Calculated properties

DFT-PBE gives monoclinic Cs-Ba-Pt-Au compound CsBaPtAu (No. 11) an E_f of -0.52 eV/atom. DFT-r2SCAN gives monoclinic TiIn₄Ge₃O₁₄ (No. 11) an E_f of -2.02 eV/atom. DFT-r2SCAN gives cubic barium strontium oxide (Ba₃SrO₄) (No. 221) an E_f of -2.78 eV/atom. DFT-r2SCAN predicts that CsAlF4 (P-62m) has an E_f of -3.65 eV/atom. DFT-r2SCAN predicts that cubic Ir-Zn compound Ir₃Zn (No. 221) has an E_f of 0.05 eV/atom. r2SCAN+rVV10 predicts that monoclinic lead tin oxide (PbSnO₄) (No. 13) has an E_f of -1.48 eV/atom. r2SCAN+rVV10 predicts that CuAl5Se8 (F-43m) has an E_f of -0.91 eV/atom. DFT-r2SCAN predicts that orthorhombic palladium boride (Pd₈B) (No. 47) has an E_f of -0.11 eV/atom.